Simulation summary

- bare Ru(0001) versus α-cristobalite SiO2(101) with 4.9 Si-H per nm², initial uptake of (1-ethyl-1,4-cyclohexadiene)(ethylbenzene)ruthenium with no inhibitor, gas-phase precursor at a pressure of 10 Pa: transition-state theory on r2SCAN+rVV10 (no better than guessing on published processes) (remark: this method missed its lab check on sticking probabilities; first steps on ideal surfaces, not a film's selectivity; this approach missed its lab check on selectivity; uptake on H-terminated cristobalite is rough; uptake on Ru(0001) may be too high) log10 of the uptake rate on Ru(0001) over that on H-terminated cristobalite (350 °C) 12.2